At the optB88-vdW//rev-vdW-DF2 level, dissociation of adsorbed AlClF into AlCl* and F* on Al-terminated Al3Ti(110) (remark: the same calculation in rev-vdW-DF2 missed its lab check) shows an ETS − EIS, with the adsorbed reactant as initial state of 0.58 eV. According to RPBE//rev-vdW-DF2, the reaction N2H4* → 2 NH2* on Ru(0001) precovered with 0.6 cymene per nm² (1.59 nm² cell, cymene: p-cymene) has an ETS − EIS, with the adsorbed reactant as initial state of 0.32 eV and an activation energy of the reverse reaction from the separately adsorbed products of 2.05 eV.